Calculated properties

Compound  Case  Method  Remark  In 1s binding energy shift in the initial-state approximation, relative to the In mean in the pristine film [eV]  Initial-state indium 1s core-electron binding energy minus that of the same atom without the defect [eV]
amorphous In-Ga-Zn oxide (In:Ga:Zn = 5:1:3)  In atom (bonded to 6 O; 3.81 Å from the defect) at an O vacancy (charge 0; the missing O was bonded to 3 In and 1 Zn; nearest metals In at 1.7 Å, In at 1.8 Å, In at 2.7 Å, Zn at 2.7 Å and In at 3.6 Å)  r2SCAN meta-GGA  not checked against measurements; a learned potential made the glass; with the core hole its sign may differ  0.17  -0.01
amorphous indium-gallium oxide (3:1 In:Ga)  In atom (bonded to 6 O; 3.73 Å from the defect) at an O vacancy (charge 0; the missing O was bonded to 3 In; nearest metals In at 1.7 Å, In at 2.0 Å, In at 2.1 Å, In at 3.7 Å and In at 3.7 Å)  r2SCAN meta-GGA  not checked against measurements; a learned potential made the glass; the structure isn't a minimum in HSE06; it may ionize in a larger cell; with the core hole its sign may differ  0.00  0.13